Calculated properties

| Formula | System | Method | Remark | Energy relative to the bulk rutile (P42/mnm) phase and free HF at 0 K [meV per cation] |
|---|---|---|---|---|
| a free-standing (001) film of 10 cation layers cut from rutile (P42/mnm) TiO2 | 2×2 cell, with 4 HF taken up on each face per 84 Å² cell | LDA on r2SCAN+rVV10 geometries | not checked against measurements; these methods wrongly put other TiO2 phases below rutile | -11.9 |